{"formula": "low-density amorphous structure of InGaZnO4 at 5.53 grams per cubic centimetre", "case": "O atom (bonded to 1 In, 1 Ga and 2 Zn; 3.21 Å from the defect) at an O vacancy holding one H (charge +1; as H on metal; the missing O was bonded to 3 Ga and 1 Zn; nearest metals Ga at 2.1 Å, Zn at 2.2 Å, Ga at 2.4 Å, Ga at 2.5 Å and Ga at 3.1 Å)", "xc": "r2SCAN", "remark": "not checked against measurements; a learned potential made the glass; the structure isn't a minimum in HSE06; without the cell's charged background, about 0.2 eV higher per unit of positive charge; with the core hole its sign may differ", "initial-state contribution to the O 1s binding energy shift from the average over O atoms in the defect-free film [eV]": 0.74, "O 1s binding energy shift in the initial-state approximation, relative to the same atom without the defect [eV]": 0.23}